Computed values

strontium cadmium arsenide (Sr$_{2}$Cd$_{2}$As$_{3}$) (C2/m), cell parameters taken from Sr$_{2}$Zn$_{2}$As$_{3}$ by DFT (PBEsol) => calculated energy gap 0.18 eV